{"formula": "the reaction Ir(CH3NC(CH2)NCH3)* → Ir* + CH3NC(CH2)NCH3* on Si-terminated IrSi(011) (axes b < a < c)", "xc": "rev-vdW-DF2", "length of the breaking Ir-N bond in the transition state [angstrom]": 3.10, "magnitude of the TS imaginary frequency with the slab atoms held fixed [cm^-1]": 47, "total net Bader charge of the adsorbed species in the TS geometry [e]": -2.04, "zero-point vibrational energy correction to the forward reaction barrier [eV]": -0.03}